Crystal  Space group  System  Theory  Remark  Result
orthorhombic Hf₃Rh₆Zn₂Ga  Immm  at 10 GPa  PET-OMAD-S (machine-learned potential)  -  volume 14 A^3/atom
tetragonal FeGa₂Te₄  P-42m  uniaxially strained by -3.6% along [001], zero transverse strain  PBEsol+DMFT  not the ground state  largest persistent d-electron local moment in the paramagnet 2.988 μ_B; largest instantaneous d-electron local moment 3.080 μ_B
A15 Cr₃Ge  -  -  SG4  -  volume 12 A^3/atom
hexagonal Ti₆CuSn₂  P-62m  -  DFT-PBEsol  without LO-TO splitting  ω_max(Γ) 274 cm^-1